LiNbWO6 [P-421m], (001) surface, ending in Li over 2 O, from the bulk band edges by DFT (r2SCAN) => valence band maximum below the vacuum level 6.76 eV
tetragonal ordered MgTe0.25Se0.5S0.25 [#115], (114) surface plane, Mg2Se termination above TeS, from the bulk band edges by hybrid DFT (HSE06) => valence band maximum below the vacuum level 6.08 eV
triclinic RbSbBrF3 [#2], (001) surface plane, Br termination above Sb, from the bulk band edges by hybrid DFT (HSE06) => valence band maximum below the vacuum level 7.21 eV
triclinic MgS2O7 (magnesium pyrosulfate) [#2], (01-1) surface plane, O termination above S and O, from the bulk band edges by DFT (r2SCAN) => valence band maximum below the vacuum level 9.65 eV
orthorhombic WOF3 [#19], (100) surface plane, F (out of OF) termination above F, F, W, O (out of OF), OF, W, F, F, F, F, W, OF and OF, from the bulk band edges by hybrid DFT (HSE06) => valence band maximum below the vacuum level 8.10 eV
monoclinic Ba2GeTe2S2 [#11], (10-4) surface plane, Ba0.5Te0.5 (out of Ba2GeTe2S2) termination above a half-occupied layer of Ba2GeTe2S2, Ba1.5GeTe1.5S2 (out of Ba2GeTe2S2) and Ba2GeTe2S2, from the bulk band edges by r2SCAN+rVV10 => valence band maximum below the vacuum level 3.52 eV
tetragonal Pd2OCl2 (palladium(II) oxychloride) [#141], (001) surface plane, a half-occupied layer of Pd termination above Cl, from the bulk band edges by hybrid DFT (HSE06) => valence band maximum below the vacuum level 8.07 eV
AlOCl [Pmmn], (001) surface, ending in Cl over Al, from the bulk band edges by r2SCAN+rVV10 => valence band maximum below the vacuum level 8.22 eV
scheelite-type HfSiO4 [I41/a], (101) surface, ending in HfO over O, from the bulk band edges by DFT (r2SCAN) => valence band maximum below the vacuum level 6.63 eV
monoclinic CoZr2S4 [#8], (100) surface plane, 4 S termination above 4 Zr, 4 S and Co, from the bulk band edges by hybrid DFT (HSE06) => valence band maximum below the vacuum level 5.64 eV
monoclinic Th(C2O4)2·2H2O [#15], (011) surface plane, 4 O termination above O, from the bulk band edges by hybrid DFT (HSE06) => valence band maximum below the vacuum level 8.48 eV
tetragonal NbO2 (niobium dioxide) [#88], (100) surface plane, 2 O termination above Nb, from the bulk band edges by DFT (r2SCAN) => valence band maximum below the vacuum level 5.19 eV
BaSi7N10 [Pc], (10-1) surface, ending in half a plane of Si over N, from the bulk band edges by DFT (r2SCAN) => valence band maximum below the vacuum level 6.54 eV
monoclinic Cu2ZnSiTeSe3 [#8], (110) surface plane, a half-occupied layer of Zn termination above Te, from the bulk band edges by hybrid DFT (HSE06) => valence band maximum below the vacuum level 4.88 eV
KYO2 [R-3m], (10-14) surface, ending in O over KY, from the bulk band edges by DFT (r2SCAN) => valence band maximum below the vacuum level 4.34 eV
ilmenite-type ZnMnO3, (10-14) surface plane, O termination above 2 O, from the bulk band edges by hybrid DFT (HSE06) => valence band maximum below the vacuum level 8.14 eV